Calculated properties

Task: estimate the r2SCAN+rVV10 result for the band of the symmetric C-H stretch of CH3 bonded to Si (2 modes per cell) at the reacting site before the step O-H* + O-SiMe2(NMe2)* → (O)2SiMe2* + HNMe2 (earlier: SiMe2(NMe2)2 binds at O-H and loses NMe2 as HNMe2) on SiO2 (amorphous, surface OH: 4.1 nm⁻²) (simulation cell of 1.5 nm²) (remark: one small patch, and a learned potential made the glass).
Answer: mean length of the stretching bonds 1.094 Å and Cartesian force constant between the bond's two atoms (along the bond) 30.1 eV/Å²